DFT results

At the r2SCAN meta-GGA level, an In atom (bonded to 4 O and 1 H; to 5 O without the defect; 2.21 Å from the defect) at an O vacancy holding one H (charge -1; as H on metal; the missing O was bonded to 2 In and 1 Ga; nearest metals Ga at 1.6 Å, In at 2.3 Å, Ga at 3.3 Å, In at 3.6 Å and In at 3.7 Å) in reduced-density amorphous InGaZnO4 (ρ = 4.75 g cm⁻³) (remark: not checked against measurements; a learned potential made the glass; metals trap two of the electrons, and in HSE06 such forms are almost never as stable as charge +1; without the cell's charged background, about 0.2 eV higher per unit of positive charge; with the core hole its sign may differ) shows an initial-state In 1s binding-energy shift (relative to its element's mean in the defect-free film) of 0.21 eV and an initial-state In 1s binding-energy shift (relative to the same atom without the defect) of 0.20 eV.